DFT results

Compound, Functional, Remark, log10 of an upper bound on the high-pressure rate constant in s⁻¹ at 200 °C, log10 of an upper bound on the high-pressure rate constant in s⁻¹ at 300 °C, log10 of an upper bound on the high-pressure rate constant in s⁻¹ at 400 °C
the gas-phase reaction Si(NHiPr)(OMe)3 → Si(OMe)3 + NHiPr, a collision-limit estimate on PBE0-D3(BJ), not checked against measurements, -28.0, -19.5, -13.6
gas-phase reaction GeH3(OiPr) → GeH2(OiPr) + H, a collision-limit estimate on CCSD(T)//PBE0-D3(BJ), not checked against measurements, -21.8, -15.1, -10.3
the gas-phase reaction ZrCl3(NMe2) → ZrCl2(NMe2) + Cl, a collision-limit estimate on r2SCAN-D4//PBE0-D3(BJ), not checked against measurements, -37.2, -27.8, -21.2
gas-phase reaction In(allyl)3 → In(allyl)2 + allyl, a collision-limit estimate on r2SCAN-D4//PBE0-D3(BJ), not checked against measurements, 3.2, 6.1, 8.1
gas-phase reaction TaF5(NH2Me) → TaF5 + MeNH2, a collision-limit estimate on ωB97M(2)//PBE0-D3(BJ), not checked against measurements, 1.7, 4.5, 6.5
gas-phase reaction [CaH2]2 → 2 CaH2, a collision-limit estimate on ωB97M-V//PBE0-D3(BJ), not checked against measurements, -5.8, -1.7, 1.1
gas-phase reaction GaCl2(NiPr2) → GaCl2 + NiPr2, a collision-limit estimate on CCSD(T)//PBE0-D3(BJ), not checked against measurements, -15.2, -9.0, -4.7
the gas-phase reaction [Li(NEtMe)]2 → 2 Li(NEtMe), a collision-limit estimate on PBE0-D3(BJ), not checked against measurements, -6.0, -1.6, 1.5